formula  symmetry  system  functional  result
neptunium  P4/nmm, no. 129  (001) plane strained biaxially by +3%  DFT-PBEsol  D(E) averaged from about 0.2 eV below to about 0.2 eV above EF 2.653 states/eV per atom; mean Fermi velocity ⟨vF⟩ 1.793 10⁵ m/s; average in-plane normal stress (+ tensile, − compressive) 11.48 GPa
Ti2MnS4  C2/m, no. 12  2 GPa  TM  D(E) averaged from about 0.2 eV below to about 0.2 eV above EF 0.496 states/eV per atom; spin polarization P close to the Fermi level -34.88 %; largest atomic spin magnetic moment 3.128 μB
elemental iodine  I4/mmm, no. 139  4 GPa  r²SCAN+D3(BJ)  D(E) averaged from about 0.2 eV below to about 0.2 eV above EF 0.440 states/eV per atom; mean Fermi velocity ⟨vF⟩ 13.59 10⁵ m/s
Fe6MnGe  P-6m2, no. 187  +2.4% uniaxial deformation along [11-20]  PBEsol+DMFT  maximum dynamically screened moment of a d shell in the paramagnetic state 3.100 μB; largest instantaneous d-shell moment m_inst 3.378 μB